Calculated properties

Compound & System & Theory & Remark & Hf 4f7/2 binding energy shift with respect to Hf coordinated by 3 N and 5 C in gas-phase CpHf(NMe2)3 [eV] & Initial-state part of the Hf 4f7/2 shift (relative to Hf bonded to 3 N and 5 C in gaseous HfCp(NMe2)3) [eV] & Final-state (screening) part of the Hf 4f7/2 shift (relative to Hf bonded to 3 N and 5 C in gaseous HfCp(NMe2)3) [eV] \\
\hline
HfO$_2$($\bar{1}$11) (monoclinic, clean surface) & Hf atom (bonded to 3 N and 5 C, and to 2 O of the surface) of intact adsorbed HfCp(NMe2)3, coverage 0.76 × 10¹⁴ cm⁻² & r²SCAN ΔSCF on r²SCAN+rVV10 geometries & not checked against measurements; less sure for a transition metal in a compound & 0.73 & 1.74 & -1.01 \\